4H-SiC (space group P6_3mc), N–O complex (N_C–O_C), hk configuration on the C sublattice, M = 1 μB (q = 0) and 0 μB (q = -1), metastable geometry in the 0 charge state by DD-r2SCAN (remark: one charge is never the lowest (negative U); it has rearranged away from the named sites; one vibration describes it poorly; from an extrapolated curve; such values missed their lab check) => HR factor, q = -1, starting at the q = 0 geometry 27
quartz (SiO2) (space group P3_221), Zr–vacancy complex (Zr_Si–Vac_Si), total magnetic moment 0 μB for q = 0 and 1 μB for q = -1 by r²SCAN (remark: a lower electronic state was found; one vibration describes it poorly; such values missed their lab check) => HR factor, q = 0, starting at the q = -1 geometry 45, effective harmonic phonon energy of the q = 0 potential energy curve in the 0/-1 configuration coordinate diagram 30 meV, HR factor, q = -1, starting at the q = 0 geometry 170, effective harmonic phonon energy of the q = -1 potential energy curve in the 0/-1 configuration coordinate diagram 24 meV
wurtzite AlN (space group P63mc), C on Al's site, net spin 1 μB at charge +2 and 0 μB at charge +1 by r²SCAN (remark: one vibration describes it poorly; one charge would lose its carrier to a band; from an extrapolated curve; such values missed their lab check) => HR factor, q = +2, starting at the q = +1 geometry 36
MgO (space group Fm-3m), Pt on Mg's site, net spin 1 μB at charge -1 and 0 μB at charge -2 by HISS (remark: one vibration describes it poorly; such values missed their lab check) => HR factor, q = -1, starting at the q = -2 geometry 130, effective harmonic phonon energy of the q = -1 potential energy curve in the -1/-2 configuration coordinate diagram 16 meV, HR factor, q = -2, starting at the q = -1 geometry 99, effective harmonic phonon energy of the q = -2 potential energy curve in the -1/-2 configuration coordinate diagram 19 meV
alpha-Al2O3 (space group R-3c), Ga–H complex (Ga_Al–H_i), μ_tot(q = +1) = 0 μB, μ_tot(q = 0) = 1 μB, q = +1 in a metastable atomic configuration by HISS (remark: one charge is never the lowest (negative U); one vibration describes it poorly; such values missed their lab check) => HR factor, q = +1, starting at the q = 0 geometry 29, effective harmonic phonon energy of the q = +1 potential energy curve in the +1/0 configuration coordinate diagram 171 meV, effective harmonic phonon energy of the q = 0 potential energy curve in the +1/0 configuration coordinate diagram 72 meV
anatase TiO2 (space group I41/amd), N on O's site, net spin 0 μB at charge +7 and 1 μB at charge +6 by HSE (remark: it has rearranged away from the named sites; the same atoms are lower as another defect; one charge is never the lowest (negative U); an unsure charge correction; one vibration describes it poorly; such values missed their lab check) => HR factor, q = +7, starting at the q = +6 geometry 65, effective harmonic phonon energy of the q = +7 potential energy curve in the +7/+6 configuration coordinate diagram 27 meV, effective harmonic phonon energy of the q = +6 potential energy curve in the +7/+6 configuration coordinate diagram 36 meV
wurtzite ZnO (space group P63mc), N on O's site next to a vacancy of Zn, net spin 1 μB at charge +2 and 2 μB at charge +1 by r²SCAN (remark: one charge is never the lowest (negative U); the same atoms are lower as another defect; it has rearranged away from the named sites; one vibration describes it poorly; from an extrapolated curve; such values missed their lab check) => HR factor, q = +2, starting at the q = +1 geometry 25, HR factor, q = +1, starting at the q = +2 geometry 100
β-Ga2O3 (space group C2/m), Mg on Ga's site next to a vacancy of Ga, on the Ga site with 4 O neighbours at a mean 1.84 Å and the Ga site with 4 O neighbours at a mean 1.84 Å, net spin 1 μB at charge +1 and 2 μB at charge 0, in a metastable form at charge 0 by HISS (remark: the same atoms are lower as another defect; one charge is never the lowest (negative U); the pair isn't bound at some charges; one vibration describes it poorly; such values missed their lab check) => HR factor, q = +1, starting at the q = 0 geometry 27, effective harmonic phonon energy of the q = +1 potential energy curve in the +1/0 configuration coordinate diagram 100 meV, effective harmonic phonon energy of the q = 0 potential energy curve in the +1/0 configuration coordinate diagram 30 meV
GaN, Ca–P complex (Ca_Ga–P_N), μ_tot(q = +3) = 0 μB, μ_tot(q = +2) = 1 μB, q = +2 in a metastable atomic configuration by r²SCAN (remark: it has rearranged away from the named sites; one charge is never the lowest (negative U); the same atoms are lower as another defect; one vibration describes it poorly; from an extrapolated curve; such values missed their lab check) => HR factor, q = +3, starting at the q = +2 geometry 30, HR factor, q = +2, starting at the q = +3 geometry 58
monoclinic ZrO2 (space group P21/c), C on O's site, on the O site with 3 Zr neighbours at a mean 2.09 Å, net spin 1 μB at charge +3 and 2 μB at charge +2 by HISS (remark: it has rearranged away from the named sites; one charge is never the lowest (negative U); the spin is unsure; one vibration describes it poorly; from an extrapolated curve; such values missed their lab check) => HR factor, q = +2, starting at the q = +3 geometry 110
zinc-blende ZnS (space group F-43m), interstitial H, net spin 0 μB at charge +1 and 1 μB at charge 0 by r²SCAN (remark: a lower electronic state was found; one charge is never the lowest (negative U); one vibration describes it poorly; such values missed their lab check) => HR factor, q = +1, starting at the q = 0 geometry 100, effective harmonic phonon energy of the q = +1 potential energy curve in the +1/0 configuration coordinate diagram 26 meV, effective harmonic phonon energy of the q = 0 potential energy curve in the +1/0 configuration coordinate diagram 26 meV
HfZrO4 (space group Pc), N incorporated on the O sublattice (N_O), O position, neighbour shell 1 Hf + 2 Zr averaging 2.11 Å, spin moment 0 μB at q = +3, 1 μB at q = +2, metastable at q = +2 by HSE (remark: it has rearranged away from the named sites; a lower electronic state was found; one vibration describes it poorly; such values missed their lab check) => HR factor, q = +3, starting at the q = +2 geometry 32, effective harmonic phonon energy of the q = +3 potential energy curve in the +3/+2 configuration coordinate diagram 73 meV, HR factor, q = +2, starting at the q = +3 geometry 97, effective harmonic phonon energy of the q = +2 potential energy curve in the +3/+2 configuration coordinate diagram 35 meV
hexagonal La2O3 (space group P-3m1), Bi incorporated on the La sublattice (Bi_La), total magnetic moment 0 μB for q = +2 and 1 μB for q = +1 by DD-r2SCAN (remark: one charge is never the lowest (negative U); one vibration describes it poorly; such values missed their lab check) => HR factor, q = +2, starting at the q = +1 geometry 67, effective harmonic phonon energy of the q = +2 potential energy curve in the +2/+1 configuration coordinate diagram 28 meV, HR factor, q = +1, starting at the q = +2 geometry 49, effective harmonic phonon energy of the q = +1 potential energy curve in the +2/+1 configuration coordinate diagram 31 meV, emission linewidth at 0 K for electron capture by the +2 charge state 0.43 eV